Calculated properties

F<sub>3</sub>GaV (#221) / SevenNet-0 (machine-learned potential) (remark: doubtful: the cell is unstable against strain in DFT) / bulk modulus K: 75 GPa
Sb<sub>2</sub>TeY<sub>3</sub> (#164) / MACE-MPA-0 (machine-learned potential) / bulk modulus K: 57 GPa
V2Cu3Pd3 (Fmmm) / HSE06 hybrid DFT / bulk modulus K: 129 GPa
Ga<sub>2</sub>NiTa (#123) / r2SCAN meta-GGA / bulk modulus K: 174 GPa
Br<sub>2</sub>SSn<sub>2</sub> (#166) / DFT-LDA / bulk modulus K: 35 GPa
Cd<sub>5</sub>HgSe<sub>4</sub>Te<sub>2</sub> (#156) / Stillinger-Weber (force field) / bulk modulus K: 48 GPa
CoMgPb (#129) / HSE06 hybrid DFT / bulk modulus K: 69 GPa
KCdCO<sub>3</sub>H (#187) / SevenNet-l3i5+D3(BJ) (machine-learned potential) / bulk modulus K: 55 GPa
Co<sub>2</sub>NbPt (#123), same cell size and shape as VCo<sub>2</sub>Pt / DFT (PBEsol) / bulk modulus K: 386 GPa
Mg<sub>3</sub>Nb<sub>2</sub>O<sub>8</sub> (#12) / DFT (PBEsol) / bulk modulus K: 115 GPa
Ti5Ge3C (P63/mcm) / MACE-MPA-0 (machine-learned potential) / bulk modulus K: 158 GPa
GaInK<sub>2</sub>Sb<sub>2</sub> (#8) / r2SCAN meta-GGA / bulk modulus K: 23 GPa
BaCaTe2 (P4/mmm) / DFT (PBEsol) / bulk modulus K: 35 GPa
Ag<sub>2</sub>Al<sub>5</sub>Cu (#65) / PET-MAD-S 1.6 (machine-learned potential) / bulk modulus K: 96 GPa
Cd2PtSn (Cmc21) / MACE-MPA-0 (machine-learned potential) / bulk modulus K: 70 GPa
HgSeTeZn (#5), P1-type order, 50% pairs of dissimilar atoms / Stillinger-Weber (force field) / bulk modulus K: 58 GPa
Cd<sub>2</sub>P<sub>2</sub>Yb (#164) / r2SCAN meta-GGA / bulk modulus K: 65 GPa
BBr3 (P63/m), at 8 GPa / r2SCAN+D3(BJ) / bulk modulus K: 50 GPa
C<sub>6</sub>H<sub>4</sub>BrNO (#4) / r2SCAN+D3(BJ) / bulk modulus K: 9 GPa
MnSeTe (#156) / r2SCAN+rVV10 / bulk modulus K: 37 GPa
CrMg<sub>3</sub>N<sub>4</sub> (#12) / MACE-MPA-0 (machine-learned potential) / bulk modulus K: 110 GPa
Fe<sub>2</sub>LaMgSb<sub>2</sub> (#164) / PET-OMat-S (machine-learned potential) / bulk modulus K: 78 GPa
AsIn<sub>5</sub>P<sub>2</sub>SnTe (#1) / MACE-MPA-0 (machine-learned potential) / bulk modulus K: 47 GPa
W (Pm-3n) / r2SCAN meta-GGA / bulk modulus K: 316 GPa [observed: W (bcc, Im-3m): bulk modulus 323.2 GPa]
AlAs<sub>3</sub>Ga<sub>2</sub> (#21) / GAM / bulk modulus K: 55 GPa
La3CuZn2CdSi2 (Amm2) / PET-MAD-S 1.6 (machine-learned potential) / bulk modulus K: 62 GPa
Ga<sub>2</sub>MgS<sub>4</sub> (#160) / SevenNet-0 (machine-learned potential) / bulk modulus K: 71 GPa
Zr3Pd5 (P4/mmm) / r2SCAN meta-GGA / bulk modulus K: 160 GPa
B<sub>2</sub>CY (#51) / PET-OMat-S (machine-learned potential) / bulk modulus K: 161 GPa
C<sub>4</sub>SiSn<sub>5</sub> (#8) / SevenNet-0 (machine-learned potential) / bulk modulus K: 46 GPa
La3In4Ge2 (C2/m) / MACE-MPA-0 (machine-learned potential) / bulk modulus K: 54 GPa
Au<sub>3</sub>Cu<sub>7</sub> (#12) / PET-OMAD-S (machine-learned potential) / bulk modulus K: 152 GPa